First-principles data

| Formula | Space group | Functional | Electronic permittivity in HSE06 |
|---|---|---|---|
| cubic K2SiF6 | Fm-3m, #225 | HSE06, on the structure from r2SCAN+rVV10 | 1.87 |
| Li2SiF6 | P321 | HSE06, on the structure from r2SCAN+rVV10 | 1.92 |